Simulation summary

Compound & Symmetry & Method & Remark & Energy of mixing from ScS and PbS in the Fm-3m structure [meV/atom] \\
\hline
ScPb3S4 & Pm-3m & PBEsol & doubtful: the cell and its end members may not have kept one structure & 185.2 \\